(110)-oriented CrCs4Te4 surface [I-42m], 10.6 Å thick film / HSE06 (remark: doubtful: the step to a band edge, which was taken from another method's bands, may not hold here) / E_vac − E_CBM: 2.9 eV
AsSe2 [C2/m], isolated sheet, N = 5 layers / PBEsol+D3 / E_vac − E_CBM: 4.4 eV
Cu2S3Zr, neutral S vacancy (next to 2 Cu and 2 Zr) in a sheet, periodic cell with 36 atoms / PBEsol / E_vac − E_CBM: 4.7 eV
(100)-oriented Al6As5P surface [C2], 17.9 Å thick film / r²SCAN+D3(BJ) / E_vac − E_CBM: 4.3 eV
Ag2GeSSe2 [Cmc21], (010) surface, 3.6 Å film / PBEsol / E_vac − E_CBM: 4.0 eV
CsHSe [R3m], (11-20) surface, 16.8 Å film / r2SCAN / E_vac − E_CBM: 1.4 eV
AsGaSiTe [P3m1], isolated sheet, N = 3 layers / r²SCAN+D4 (remark: doubtful) / E_vac − E_CBM: 4.9 eV
La2FeAlO6 [I4/m], (100) surface, 10.8 Å film / HSE06 (remark: not the ground state) / E_vac − E_CBM: 3.1 eV
Br6Cs2NaTi, (110)-oriented film, ≈8 Å thick, Br → I substitution at the outermost Br sites / HSE06 / E_vac − E_CBM: 3.5 eV
(100)-oriented Al5As6In surface [C2], 6.1 Å thick film / HSE06 / E_vac − E_CBM: 4.7 eV
AlP3, (10-11)-oriented film, ca. 10 Å thick / HSE06 (remark: doubtful: this k-mesh is coarse for a metal) / E_vac − E_CBM: 3.8 eV
PbMn2Br6, I substituting for Br (next to 3 Mn) in a sheet, 1 in 18 / r2SCAN / E_vac − E_CBM: 3.7 eV